{"formula": "C3H14F2N2O13S2U2", "sg": "P21", "xc": "r2SCAN with spin–orbit coupling", "r2SCAN band gap with spin-orbit coupling [eV]": 2.26}
{"formula": "RbNa2CrO4", "sg": "I-42m", "xc": "r2SCAN+U", "zz component of the O electric-field-gradient tensor in its principal axis system [×10²¹ V/m²]": -4.34, "asymmetry parameter η of the O EFG tensor": 0.80, "magnitude of the O quadrupole coupling constant [MHz]": 2.69, "highest ν_NQR(O) [MHz]": 0.735}